Computed values

LiCaN (lithium calcium nitride) in Pnma, No. 62, (010)-oriented surface, film thickness 7.3 Å by PBEsol → ionization energy 3.05 eV
ZnSiCS, (11-20) film, thickness ≈ 8 Å, indices referred to the ordered cell, Se substituted for the outermost S by HSE06@PBE → electron affinity 3.58 eV
SnGeSi4 in C2221 by r²SCAN → lattice constant a 5.668 Å, lattice constant b 16.96 Å, lattice constant c 5.657 Å, density 3.709 g/cm³, mean distance to the nearest neighbour 2.421 Å, mean distance from Sn to its 4 nearest neighbours 2.564 Å
VGe₂Sb in R3m, No. 160 by PET-MAD-S 1.6 (machine-learned potential) → shear modulus (Hill average) 23.18 GPa, Young's modulus (Hill average) 60.93 GPa, elastic constant C11 93.34 GPa, elastic constant C12 31.17 GPa, elastic constant C13 39.56 GPa, elastic constant C33 85.23 GPa
zinc-blende AlAs in F-43m, (110) surface, 10.1 Å film by SCAN → ionization energy 5.60 eV; vs measured: AlAs (F-43m): ionisation energy 6 eV
Fe3RuZn2Ge2 in I4mm by PBEsol → net magnetic moment 0.35 μB/atom
(101) intermetallic Ni₃Zn₂Al surface in P4/mmm, No. 123, film thickness 8.0 Å by PBE → work function 4.23 eV
Li₄GeO₄ in Cmcm, No. 63, neutral Li vacancy (VLi) (site 1 of 2), 36-atom supercell by PBE (remark: doubtful) → net spin moment of the cell 0.034 μB, largest spin moment on one atom 0.076 μB
GdFeO3-type ZrBaS₃, Cl at the S position (ClS) (4-fold site), Cl doping level: 4.17% by PBE (remark: doubtful) → net spin moment of the cell 0.210 μB, largest spin moment on one atom 0.035 μB
LuF₃ (lutetium fluoride) in P3̄c1, No. 165, neutral F vacancy (VF) (next to 9 F and 3 Lu), 24-atom supercell by PBE → mean outward shift of the defect site's first shell of neighbours -0.053 Å, largest shift of a host atom 0.495 Å
Sn5GeC6 in P31m by PET-OMAD-S+D3(BJ) (machine-learned potential) → longitudinal speed of sound in a polycrystal 6.143 km/s, transverse speed of sound in a polycrystal 3.616 km/s, elastic Debye temperature 484.9 K
LaY₂AlO₆ (lanthanum yttrium aluminum oxide) in Cmc2₁, No. 36 by mBJ → hole mass (harmonic mean over directions) 2.342 m_e
(001) MoPt2-type Ni₂V surface, film thickness 11.3 Å by MACE-MPA-0 (machine-learned potential) → surface energy 2.64 J/m2
GaAlIn₃Sc₂YN₈ in Cm, No. 8 by LDA → mean distance from Y to its 6 nearest neighbours 2.285 Å, mean distance from Sc to its 6 nearest neighbours 2.256 Å
HfTa₂C₃ (hafnium tantalum carbide) in P3̄m1, No. 164, (101̄0)-oriented surface, film thickness 8.3 Å by PBE (remark: doubtful: it includes the strain energy of another functional's geometry) → surface energy 3.82 J/m2
GaSe (gallium selenide), sheet by LDA → ionization energy 5.92 eV